Computed values

Sr2Pd2Cd (Immm, #71) / r2SCAN, from the optical spectrum / conduction-electron plasma energy: 4.67 eV
K3NaH4 (Pm-3m, #221) / HSE06+D3 / cell volume per atom: 19.2 Å^3/atom
Mg2Zn2Mo5N9 (P-6m2, #187) / r2SCAN / decomposition energy (negative if stable): 34 meV per atom / N(EF): 0.14 per eV per atom
BaAg2As2 (I4/mmm, #139), element: Ag / PBEsol, harmonic / softest optical mode frequency at q = 0 in GGA-PBEsol (negative if unstable): -21 cm^-1 / PBEsol wavenumber of the highest mode at q = 0 with no LO-TO correction: 174 cm^-1 / PBEsol-calculated frequency of the lowest-lying cell-doubling phonon (negative for an unstable mode): -26 cm^-1 / GGA-PBEsol frequency of the leading phonon instability (negative, 0 if absent): -26 cm^-1 / highest phonon frequency calculated with PBEsol: 174 cm^-1
CaSnAs (P4/nmm, #129) / phonons alone in r2SCAN, at 300 K / mean free path of conduction electrons at 300 K with the r2SCAN meta-GGA: 8.1 nm
silver indium telluride (I-42d, #122) / r2SCAN / crystallographic density Dx: 5.82 g/cm^3 / decomposition energy (negative if stable): -37 meV per atom / cohesive energy Ec: 2.83 eV per atom [observed: density 6.12 g/cm³ (chalcopyrite, X-ray), cohesive energy 2.68 eV per atom (mass spectrometry)]
Pb2InNbO6 (Cm) / a calculation of effective masses (r2SCAN on HSE06's structure, without spin-orbit coupling) / r2SCAN-calculated average mh*: 0.88 mₑ / electron effective mass for density of states calculations: 0.49 mₑ / m*e along the lightest axis: 0.43 mₑ / effective electron mass mn* in the direction of largest mass: 0.57 mₑ / energy separation to the next conduction band at the CBM: 0.66 eV / hole density-of-states effective mass: 0.96 mₑ
CuAuCl4 (C2/c) / r2SCAN, averaged at 300 K / ⟨mh*⟩: 12.78 mₑ
antimony telluroiodide (Pnma, #62) / an optimally tuned hybrid with spin-orbit coupling / calculated band gap: 1.40 eV [observed: SbTeI (phase not stated): optical gap 1.28 eV (in the basal plane, E perpendicular to c)]
rock-salt scandium antimonide / PBEsol / resistivity anisotropy ρ_max/ρ_min: 1.00 / smallest principal value of the phonon-limited resistivity tensor at 300 K: 15.21 uOhm cm / ρ(300 K) for 8 nm × 8 nm wire: 47.0 uOhm cm
gallium nitride / r2SCAN+rVV10 / magnetic moment: 0.00 Bohr magnetons per atom
Na2LiAuTe2 (C2/c, #15) / G0W0 with spin-orbit coupling / calculated band gap: 3.15 eV
Ba6P2NCl3 (C2/m, #12) / r2SCAN / cell volume per atom: 33.0 Å^3/atom
Cs2CuVS4 (Fddd) / an independent-particle absorption spectrum (r2SCAN+rVV10, shifted to HSE06's gap) / high-frequency dielectric constant ε∞ in the independent-particle approximation: 4.90 / Δn(ω→0) in the IPA: 0.258 / static refractive index in the independent-particle approximation: 2.21 / polarization-dependent absorption edge shift: 0.13 eV / calculated energy of the absorption threshold above the fundamental gap: 0.37 eV
OsAsP (Pmn2_1, #31) / r2SCAN+rVV10 / magnetic moment: 0.00 Bohr magnetons per atom
lithium hexafluorophosphate (R-3, #148) / r2SCAN / cell volume per atom: 10.7 Å^3/atom
LiSnP (R-3m) / r2SCAN+rVV10 / enthalpy of formation: -0.41 eV per atom
strontium thioaluminate (I422, #97), gap: HSE06 / the Bethe-Salpeter equation (on r2SCAN's bands) / BSE binding energy of the lowest singlet exciton: 0.405 eV / splitting between the lowest singlet and the lowest bright exciton: 213 meV / total oscillator strength f_tot of the first bright exciton: 0.64 per nm³ / lowest bright exciton oscillator strength for optimally polarised light: 1.0 per nm³ / ΔEST: 114.9 meV
Pt2Zn2SnSb (P-4m2, #115) / r2SCAN+rVV10 / crystallographic density Dx: 10.87 g/cm^3 / decomposition energy (negative if stable): 51 meV per atom / cohesive energy Ec: 4.11 eV per atom / N(EF): 0.39 per eV per atom
YNi4B (P6/mmm, #191) / r2SCAN+rVV10 / solar absorptivity of a planar surface: 37 % / Q_LSP (−ε′/ε″) at 633 nm: 0.24 / R(633 nm): 63 %
Y8Ru4N3 (P4mm, #99) / r2SCAN+rVV10 / spin polarization of the current (negative for minority spin): 0.0 % / RMS Fermi velocity vF,rms: 4.29 10⁵ m/s / lowest plasma frequency ωp along any direction: 0.39 eV / resistivity–mean free path product: 20.2 10⁻¹⁶ Ω m² / resistivity–mean free path product along the most favorable axis: 13.6 10⁻¹⁶ Ω m² / ρ × λ (worst-case axis): 603.5 10⁻¹⁶ Ω m²
CsLuCl3 (P6_3/mmc, #194) / r2SCAN+rVV10 / minimum ħω_p over polarizations: 1.23 eV / solar absorptivity of a planar surface: 71 % / Q_LSP (−ε′/ε″) at 633 nm: 0.00 / R(633 nm): 34 %
Ca2GaH2 (I4/mmm, #139) / r2SCAN+rVV10 / cell volume per atom: 17.8 Å^3/atom
TlLaSe4 (P4/n, #85) / r2SCAN / cell volume per atom: 29.0 Å^3/atom
Ba6N3HI2 (P-3m1, #164) / r2SCAN+rVV10 / crystallographic density Dx: 5.42 g/cm^3 / decomposition energy (negative if stable): 12 meV per atom / cohesive energy Ec: 3.86 eV per atom
YRu2As2 (I4/mmm, #139) / r2SCAN / electrical resistivity due to phonon scattering at 300 K in the direction of highest conductivity, calculated with r²SCAN: 18.68 uOhm cm / resistivity anisotropy ρ_max/ρ_min (r2SCAN): 3.1 / electron-phonon resistivity at 77 K in the Ziman approximation: 6.03 uOhm cm / temperature coefficient of the phonon-limited resistivity at 300 K in r2SCAN: 0.36 % per K / τ_Drude (300 K, r2SCAN): 8.6 fs / plasma energy ħω_p (r2SCAN): 4.08 eV
CaLaSi4 (P6/mmm, #191) / r2SCAN / crystallographic density Dx: 3.85 g/cm^3 / decomposition energy (negative if stable): 71 meV per atom / N(EF): 0.45 per eV per atom
K3Ba3AsP2 (P-62m) / an optimally tuned hybrid (PBE-based, with a spin-orbit correction) / calculated Eg^dir − Eg (optimally tuned hybrid): 0.00 eV
Sc2NiPt (Fm-3m) / r2SCAN / width of the photon-energy range with indefinite permittivity: 0.00 eV / chroma C*: 14 / CIE L*: 67 / CIELAB a*: 6 / CIE b*: 12 / minimum ħω_p over polarizations: 6.09 eV
PbLu2I2 (P-3m1, #164) / optB86b-vdW / magnetic moment: 0.00 Bohr magnetons per atom
Sc2SnC (P63/mmc) / r2SCAN / cell volume per atom: 18.2 Å^3/atom
BaGa3Al2 (I4/mmm, #139) / r2SCAN, from the optical spectrum / conduction-electron plasma energy: 3.99 eV